DFT results

compound & system & method & remark & result \\
\hline
pristine ruthenium (0001) substrate & C atom (in CO; bonded to O, and to 3 Ru of the surface) of the adsorbed product of the step Ru(dmbd)(CO)3 → Ru(dmbd)(CO)2* + CO* (dmbd = 2,3-dimethylbutadiene), at a coverage of 0.99/nm² & PBEsol ΔSCF on r²SCAN+rVV10 geometries & its lab check passed, but had no case like this; the product may have lower forms & core-level C 1s binding energy (from the Fermi level, calibrated to one measured line) 285.15 eV \\
OH-terminated α-cristobalite SiO₂(101) bearing 4.9 single Si–OH groups per square nanometer & C atom (in C7H9Ru; bonded to 3 C and Ru) of the adsorbed product of the step O-H* + Ru(EtCp)(dmpd) → O-Ru(EtCp)* + Hdmpd (dmpd = 2,4-dimethylpentadienyl), at a coverage of 0.61/nm² & HSE06 ΔSCF on r²SCAN+rVV10 geometries & its lab check passed, but had no case like this; the product may have lower forms & core-level C 1s binding energy (from the vacuum level of the adsorbate-free surface, calibrated to one measured line) 290.75 eV \\
pristine (0001) facet of α-phase Al₂O₃ & C atom (bonded to H, C and N; C-C 1.37 Å, C-N 1.37 Å) of intact adsorbed pyrrole, at a coverage of 0.73/nm² & PBEsol ΔSCF on r²SCAN+rVV10 geometries & - & core-level C 1s binding energy (from the vacuum level of the adsorbate-free surface, calibrated to one measured line) 290.77 eV \\
amorphous HfO₂ with a surface OH density of 6.7 nm⁻² & C atom (bonded to 3 H and Si; one of 3 alike) of intact adsorbed SiMe3Cl, at a coverage of 0.84/nm² & HSE06 ΔSCF on r²SCAN+rVV10 geometries & its lab check passed, but had no case like this; one small patch, and a learned potential made the glass & core-level C 1s binding energy (from the vacuum level of the adsorbate-free surface, calibrated to one measured line) 289.24 eV \\
pristine molybdenum (110) substrate & C atom (bonded to 2 H, N and C; one of 2 alike) of intact adsorbed SiMe3(NEt2), at a coverage of 0.89/nm² & PBEsol ΔSCF on r²SCAN+rVV10 geometries & its lab check passed, but had no case like this & core-level C 1s binding energy (from the Fermi level, calibrated to one measured line) 285.94 eV \\
Si(100)-(2×1), with one OH and one H on each dimer, and every OH on the same side of the row & C atom (bonded to 2 H, C and Al; one of 3 alike) of intact adsorbed AlEt3, coverage 0.85 per nm² & r²SCAN ΔSCF on r²SCAN+rVV10 geometries & its lab check passed, but had no case like this & core-level C 1s binding energy (from the vacuum level of the adsorbate-free surface, calibrated to one measured line) 287.10 eV \\